Computed values

Compound  Space group  Method  Remark  ΔE relative to the ZB phase [meV per atom]
ordered Si0.5Ge0.5  Pmma  WC  doubtful: it includes the strain energy of another functional's geometry  -4.08